DFT results

rVV10 run on triclinic SbPbF7 (P-1, triclinic), at 4 GPa finished: average electron effective mass = 1.23 mₑ
rev-vdW-DF2 run on HfSnSe2Te2 (P3m1) finished: ΔHf = -0.6 eV/atom
PBEsol run on Nb3Si5C8 (P3m1), at 6 GPa finished: density of states within about 0.4 eV of the Fermi energy = 0.353 states/eV per atom
GLLB-SC run on triclinic WSBr4 (P-1, triclinic), at 2 GPa finished: calculated smallest direct gap = 2.188 eV
PBEsol run on BaPbCl4 (P4/mmm) (remark: without LO-TO splitting) finished: highest phonon wavenumber at q = 0 (without LO–TO splitting) = 202 cm⁻¹
SevenNet-l3i5 (machine-learned potential) run on rhombohedral Zn4Pt3 (R-3m, rhombohedral) finished: bulk elastic modulus = 143 GPa
GFN1-xTB (tight binding) run on cubic ZrSi5N8 (F-43m, cubic) (remark: doubtful) finished: average electron effective mass = 4.51 mₑ
HSE06 run on trigonal GaAl6ScP8 (P3m1, trigonal) finished: average electron effective mass = 2.39 mₑ
AM05 run on tetragonal PtCaN (P4_2/mmc, tetragonal) finished: density of states within about 0.2 eV of the Fermi energy = 0.296 states/eV per atom
r2SCAN run on tetragonal CoRu4V5 (P4/mmm, tetragonal) (remark: doubtful: the average over energy may be far from the value at the Fermi level itself, and can even change the other way) finished: density of states within about 0.2 eV of the Fermi energy = 0.889 states/eV per atom
r2SCAN+D3(BJ) run on triclinic C9H5N (P-1, triclinic) finished: a-axis lattice constant = 3.761 Å, b = 8.781 Å, lattice constant c = 10.18 Å, theoretical density = 1.300 g/cm3, average distance from each atom to its closest neighbor = 1.148 Å, shortest N–neighbor distance in the first coordination shell = 1.336 Å
revPBE0 run on trigonal Zn8Se3Te5 (P3m1, trigonal) finished: calculated electronic band gap = 2.3 eV
HSE06 run on tetragonal Al5RuTi (P4/mmm, tetragonal) finished: calculated electronic band gap = 0.0 eV
mBEEF run on Y3Ga2SnGe (Cm) (remark: doubtful: it includes the strain energy of another functional's geometry) finished: ΔHf = -0.8 eV/atom
PBEsol+U run on trigonal MnLaSbO6 (P312, trigonal) finished: maximum local spin moment = 3.036 μ_B
rev-vdW-DF2 run on orthorhombic AgS2TaO7 (Cmcm, orthorhombic), +1.6% biaxial strain in the (100) plane (remark: doubtful) finished: average electron effective mass = 2.29 mₑ
PET-MAD-S 1.6 (machine-learned potential) run on rhombohedral AgCsF6 (R-3, rhombohedral) finished: mean atomic volume = 17 Å³/atom
HSE06 run on La3SnC2 (I4/mmm) (remark: doubtful: it includes the strain energy of another functional's geometry) finished: ΔHf = -0.2 eV/atom
HISS run on cubic CoPt7 (Fm-3m, cubic) (remark: doubtful) finished: Hill-averaged shear modulus GH = 107.7 GPa, modulus of elasticity (Hill average) = 284.4 GPa, elastic modulus C11 = 375.6 GPa, elastic modulus C12 = 207.4 GPa, elastic modulus C44 = 127.1 GPa, isotropic Poisson ratio (VRH) = 0.320
r2SCAN+rVV10 run on monoclinic Pt2Zr2Te3Se5 (Pm, monoclinic) finished: mean atomic volume = 26 Å³/atom
HSE06 run on trigonal Ag3NiBa2Si2 (P3m1, trigonal), at 6 GPa finished: mean atomic volume = 22 Å³/atom
PBEsol+DMFT run on trigonal FeOsSrO6 (P-31m, trigonal) (remark: not the ground state) finished: largest persistent d-electron local moment in the paramagnet = 2.946 μ_B, maximum short-time (τ = 0) d-shell moment = 3.197 μ_B
TM run on orthorhombic Ag3Ni5 (Fmmm, orthorhombic) finished: magnetization M = 0.3 μB per atom
MACE-MPA-0 (machine-learned potential) run on orthorhombic HgFe5 (Cmmm, orthorhombic) finished: lowest zone-center optical phonon frequency (negative if imaginary) = 67.00 cm⁻¹